First-principles data

[DD-PBE0 on HSE06 geometries] m-HfO₂, point defect Cr_{Hf}, charge -2, spin 2, about C1 symmetry, nucleus: Cr with 4 O at 1.98 to 2.13 Å, part of the defect and with the most spin (remark: not checked against measurements): quadrupole coupling eQVzz/h of ⁵³Cr = -11.3 MHz
[transition-state theory on ωB97M-V//r2SCAN+rVV10] 2×1 reconstruction of the Si₀.₅Ge₀.₅ (100) surface terminated with one hydrogen per dimerized atom, reaction Ge-H* + Ge2H6 → Ge-GeH3* + GeH4, 1.22 nm² cell, gas at 10 Pa (remark: r2SCAN+rVV10 missed its lab check on sticking probabilities; one random arrangement of the alloy; with estimated vibrations): log10 of the net rate per site in s⁻¹, ignoring competing reactions (150 °C) = -26.2, log10 of the net rate per site in s⁻¹, ignoring competing reactions (250 °C) = -21.0, log10 of the net rate per site in s⁻¹, ignoring competing reactions (350 °C) = -17.6, log10 of the net rate per site in s⁻¹, ignoring competing reactions (450 °C) = -15.0
[scalar-relativistic Hartree-Fock] an isolated pair of neutral Ti and As atoms, lowest electronic state found, relative to the separate atoms (remark: not checked against measurements): interaction energy (2 Å apart) = 2.023 eV
[r²SCAN] amorphous Ga-Zn oxide (Ga:Zn = 1:5), Zn atom (neighbours O at 1.93, 1.95, 1.96 and 2.00 Å; nearest metal Ga at 2.96 Å; 2.84 Å from the defect) at an O vacancy (charge +1; the missing O was bonded to 1 Ga and 2 Zn; nearest metals Ga at 1.8 Å, Zn at 1.9 Å, Zn at 2.6 Å, Zn at 2.8 Å and Zn at 2.9 Å) (remark: not checked against measurements; a learned potential made the glass; the isotropic part lacks core polarization; this form is never the stable one in HSE06): isotropic ⁶⁷Zn hyperfine coupling = -9.0 MHz, principal ⁶⁷Zn hyperfine value (smallest in size) = -8.4 MHz, principal ⁶⁷Zn hyperfine value (middle in size) = -9.1 MHz, principal ⁶⁷Zn hyperfine value (largest in size) = -9.5 MHz
[GGA-PBEsol] MnP-type MoAs, r2SCAN structure, axes b < a < c: ballistic conductance per area (across the (001) plane) = 0.330 ×10¹⁵ S/m², ballistic conductance per area (across the (100) plane) = 0.473 ×10¹⁵ S/m², ballistic conductance per area (across the (010) plane) = 0.429 ×10¹⁵ S/m², ballistic conductance per area (across the (110) plane) = 0.442 ×10¹⁵ S/m², ballistic conductance per area (across the (101) plane) = 0.412 ×10¹⁵ S/m², ballistic conductance per area (across the (011) plane) = 0.415 ×10¹⁵ S/m²
[HSE06+rVV10 on r2SCAN+rVV10 geometries] free-standing monolayer h-BN with a single B vacancy, at 4% biaxial tension, in a periodic sheet of 71 atoms: highest filled level relative to the vacuum = -6.73 eV, lowest empty level relative to the vacuum = -4.39 eV
[DFT-LDA] TiO₂ (anatase), (001) film at +0.5% biaxial strain, space group I41/amd, the ideal anatase cell's axes a ≤ b, single domain at 0 K and fixed strain (remark: the same calculation in r2SCAN+rVV10 missed its lab check): permittivity between fields of ±1 MV/cm (normal to the film) = 27.3, polarization induced by 1 MV/cm (normal to the film) = 2.33 μC/cm², energy density stored at 1 MV/cm (normal to the film) = 1.19 J/cm³
[PBE0-D3(BJ)//ωB97X-D3(BJ)] PF₃⁻ formation from Ru(PF₃)₄ by gas-phase DEA with loss of neutral Ru(PF₃)₃ (remark: not checked against measurements; a ground state's spin is unsure): thermochemical threshold energy at 0 K = 2.13 eV
[detailed balance with unit sticking on rev-vdW-DF2] CO₂* on W(110) (remark: this method missed its lab check on binding energies): log10 of the desorption rate constant in s⁻¹ (200 °C) = -0.7, log10 of the desorption rate constant in s⁻¹ (300 °C) = 2.3, log10 of the desorption rate constant in s⁻¹ (400 °C) = 4.4
[r²SCAN] In-Ga-Zn oxide (amorphous, 1:3:2 metal atomic ratio), Zn atom (bonded to 4 O at 1.88 to 2.04 Å), defect-free, quenched sample 4 (remark: such values missed their lab check; a learned potential made the glass): quadrupole coupling C_Q of ⁶⁷Zn = -23.7 MHz, field-gradient asymmetry η = 0.28
[TASK] Se vacancy with added H near the interface of amorphous HfO2 on monolayer WSe2, 1.6 Å into the monolayer WSe2 from interface 1 (remark: one site in one model; the same calculation in HSE06 missed its lab check): transition level above valence band of monolayer WSe2 (0/-1) = 1.10 eV
[r2SCAN+rVV10] a free-standing (10-10) film of 12 cation layers cut from α (corundum, R-3c) Al2O3, indexed on a 4.8 × 4.8 × 13.0 Å cell, with 3 × (O replaced by 2 F) on each face per 62 Å² cell (remark: not checked against measurements): mean bond length in cation layer 1 (counted from the surface, mean of both faces) = 1.813 Å, mean bond length in cation layer 2 (counted from the surface, mean of both faces) = 1.865 Å, mean bond length in cation layer 3 (counted from the surface, mean of both faces) = 1.894 Å, mean bond length in cation layer 4 (counted from the surface, mean of both faces) = 1.898 Å, mean bond length in cation layer 5 (counted from the surface, mean of both faces) = 1.899 Å, mean bond length in cation layer 6 (counted from the surface, mean of both faces) = 1.899 Å
[rev-vdW-DF2] reaction Mo((CH3)3CN)2(N(CH3)2)2(NH)* → Mo((CH3)3CN)2(HN(CH3)2)(N(CH3)2)N* on Mo/N-terminated β-Mo2N(001) (remark: further bonds break past the saddle): N-H distance in the transition state (breaking bond) = 1.14 Å, N-H distance in the transition state (forming bond) = 1.48 Å, magnitude of the transition state's imaginary frequency (rigid slab) = 686 cm-1, net Bader charge on the adsorbate in the transition state = -1.83 e, zero-point correction to the forward barrier = -0.18 eV
[r²SCAN] In-Ga-Zn oxide (amorphous, 2:1:3 metal atomic ratio), O atom (bonded to 3 In and 1 Zn; to 4 In without the defect; 3.65 Å from the defect) at interstitial H (charge -1; as a hydroxyl; nearest metals In at 2.5 Å, Zn at 2.7 Å, In at 2.8 Å, In at 2.8 Å and In at 3.1 Å) (remark: such values missed their lab check; a learned potential made the glass; it may ionize in a larger cell; metals trap two of the electrons, and in HSE06 such forms are almost never as stable as charge +1; includes a lasting rearrangement of the glass): quadrupole coupling C_Q of ¹⁷O = 1.70 MHz, field-gradient asymmetry η = 0.56
[r2SCAN+rVV10] β-Si₃N₄(0001) covered with NH₂ (6.0 nm⁻²) and NH (6.0 nm⁻²), band of the rock of CH2 bonded to C and N (mixed with the rock of CH3 bonded to C; rock of NH2 bonded to Si; the lower in wavenumber of 2 such; one mode per cell) at the reacting site after the step N-H* + Hf(NEtMe)4 → N-Hf(NEtMe)3* + HNEtMe, 1.5 nm² cell (remark: the product may have lower forms): share of the named motion in the band = 32 %
[PBEsol ΔSCF on r2SCAN+rVV10 geometries] (101) face of alpha-cristobalite SiO₂ carrying 4.9 hydroxyls per square nanometre as single silanols, surface O atom (bonded to H and Si, and to Hf of the adsorbate; level with the adsorbate-free surface's top heavy atom) beside the adsorbed product of the step O-Hf(C5H5)(NMe2)2* + NH3 → O-Hf(NH2)(NMe2)2* + CpH (earlier: HfCp(NMe2)3 binds at O-H and loses NMe2 as HNMe2), coverage 0.61 per nm² (remark: its lab check passed, but had no case like this; the product may have lower forms): core-level O 1s binding energy (from the vacuum level of the adsorbate-free surface, calibrated to one measured line) = 538.86 eV, core-level O 1s binding-energy shift (relative to the substrate's own line) = 0.92 eV
[optB88-vdW on rev-vdW-DF2 geometries] clean ruthenium (0001) surface, ordered monolayer of the thiol C12H10S (R-SH → RS* + ½ H2, R = biphenyl-4-yl), 3.17 molecules per nm², 1 per cell (remark: not checked against measurements): reaction energy per molecule (from the uncoated surface and the gas, negative if favourable) = -2.96 eV
[LC-ωPBE-D3(BJ)/SMD//B3LYP-D4] aqueous Si–Si hydrolysis of the silicon model cluster Si(SiH₃)₂(OH)–SiH₃, 6 further explicit waters, in pure water, associative path (remark: this method missed its lab check; in ωB97M-V/SMD it lies below a neighboring minimum, so is no barrier from that side): Gibbs energy of the third transition state relative to the separated reactants (H transfer, 25 °C) = 95.3 kJ/mol
[r²SCAN] low-density a-InGaZnO₄ model with ρ = 5.24 g·cm⁻³, Ga atom (bonded to 4 O; 3.17 Å from the defect) at an O vacancy holding one H (charge +1; as H on metal; the missing O was bonded to 2 In and 1 Zn; nearest metals In at 2.0 Å, In at 2.1 Å, Zn at 2.2 Å, Zn at 3.1 Å and Ga at 3.2 Å) (remark: such values missed their lab check; a learned potential made the glass): quadrupole coupling C_Q of ⁷¹Ga = 22.2 MHz, field-gradient asymmetry η = 0.75
[transition-state theory on r2SCAN-D4//PBE0-D3(BJ)] gas-phase reaction Ge(OtBu)4 + NH3 → Ge(NH2)(OtBu)3 + tBuOH (remark: not checked against measurements; the barrier from the reactants' complex may be much higher): log10 of the rate per molecule in s⁻¹ under 100 Pa of the co-reactant (200 °C) = -8.9, log10 of the rate per molecule in s⁻¹ under 100 Pa of the co-reactant (300 °C) = -6.9, log10 of the rate per molecule in s⁻¹ under 100 Pa of the co-reactant (400 °C) = -5.5
[rev-vdW-DF2] the reaction CH3CHCH2* → CH2CHCH2* + H* on Ir(211) precovered with 3.7 O per nm², 1.09 nm² cell (remark: the barrier may be too high, as the path starts above the reactants' lowest state): C-H distance in the transition state (breaking bond) = 1.50 Å, magnitude of the transition state's imaginary frequency (rigid slab) = 666 cm-1, net Bader charge on the adsorbate in the transition state = 0.10 e, zero-point correction to the forward barrier = -0.12 eV
[scalar-relativistic PBE0] an isolated pair of neutral F and Br atoms, lowest electronic state found, classical scattering by the repulsive part of the potential, by centre-of-mass energy (remark: not checked against measurements): momentum-transfer cross section (at 100 eV) = 2.60 Å², momentum-transfer cross section (at 300 eV) = 1.61 Å², momentum-transfer cross section (at 1000 eV) = 0.774 Å², momentum-transfer cross section (at 3000 eV) = 0.347 Å²
[B3LYP-D4/C-PCM with 12 explicit outer waters] [Fe(C₃H₄N₂)(OH)(H₂O)₄]2+ in water, octahedral, sextet, ligand bound by 1 ring N, protonated at ring N; ligand, in any protonation state: imidazole (remark: a structure keeps a stray imaginary mode): mean bond length from Fe to the ligand's ring N = 2.093 Å, mean bond length from Fe to hydroxide = 1.863 Å, mean bond length from Fe to water = 2.122 Å, number of hydrogen bonds donated to the outer waters = 10, number of hydrogen bonds accepted from the outer waters = 3
[RPBE//rev-vdW-DF2] the reaction cyclo[CH(O)CH2CH2CHCHCH]* → cyclo[CH(O)CH2CHCHCHCH]* + H* on Rh(111) (remark: not checked against measurements): reaction energy (each species adsorbed separately) = 0.00 eV